DFT results

Compound, Symmetry, Functional, Result
orthorhombic Mn₂Fe₃Ga₃, "Pmmm, no. 47", MACE-MPA-0 (machine-learned potential), shear modulus (Hill average) 47.77 GPa; Young's modulus (Hill average) 126.8 GPa; Poisson's ratio (Hill average) 0.327; longitudinal speed of sound in a polycrystal 4.871 km/s; transverse speed of sound in a polycrystal 2.471 km/s; elastic Debye temperature 351.5 K
trigonal Ga₃PNSb, "P3m1, no. 156", LDA, volume 19.2 Å³/atom
NbMoCo6, P4/mmm, MACE-MPA-0 (machine-learned potential), energy of formation -0.03 eV/atom
Ta5W3, P4/mmm, r2SCAN, lattice constant a 3.248 Å; lattice constant c 13.03 Å; density 17.59 g/cm³; mean distance to the nearest neighbour 2.783 Å; shortest distance from Ta to its first shell of neighbours 2.772 Å; longest distance from Ta to its first shell of neighbours 3.337 Å